[LDA] Si2CO6 in #5, uniaxially strained by -2.4% along [010]: electron effective mass = 0.54 m0
[GGA-PBE] Li3AsO4 in Pmn21, +1% biaxial strain in the (001) plane: electron effective mass = 0.61 m0